We ran PBE on GaInN4Sc2 (No. 65) and found that its computed bandgap energy is 0.40 eV. We ran HSE06@PBE on Br5CdClCs2Sn (No. 38) (at 4 gigapascals) and found that its computed direct band gap is 1.643 eV. We ran PBEsol on Al5As2PSb2 (No. 160) (constrained to the Ga5PAs2Sb2 lattice) and found that its mean nearest-neighbour distance is 2.466 angstrom and its average Al-site bond length (4 nearest neighbors) is 2.517 angstrom. When BiGeSbTe4 (No. 160) (-0.5% (0001) biaxial strain) is calculated with LDA, the V/N is 30.2 Å³ per atom. We ran rev-vdW-DF2 on NbSTe (No. 156) (20% unlike-species pairs, P3m1 ordering) (remark: doubtful) and found that its density of states N(E) averaged over approximately E_F ± 0.4 eV is 0.745 states/eV per atom. We ran r2SCAN on Al3As2Sb (No. 44) (+2.25% shear deformation between [100] and [001]) and found that its computed direct band gap is 1.436 eV. When GaO6Y3 (No. 36) (uniaxial strain ∥ [001]: -0.5%) is calculated with PBEsol, the electron effective mass m* is 0.46 m₀. When BiSb3SeTe5 (No. 8) (+1.6% (010) biaxial strain) is calculated with PBE+D3(BJ), the strain energy is 3.567 meV/atom and the avg. in-plane stress (+ = tension) is 1.103 GPa. We ran PBE+U on CrF6Rb3 (No. 139) and found that its highest spin moment of any atom is 2.868 μ_B. When a 2D form of As is calculated with PET-OMat-S (machine-learned potential), the wavenumber of the lowest-lying optical phonon at the Brillouin zone centre (negative if imaginary) is 236.0 cm⁻¹. When AsInPt6 (No. 123) is calculated with PBE, the density of states N(E) averaged over approximately E_F ± 0.2 eV is 0.687 states/eV per atom. We ran PBE on BCuGaTe4 (No. 82) and found that its density of states N(E) averaged over approximately E_F ± 0.2 eV is 0.392 states/eV per atom.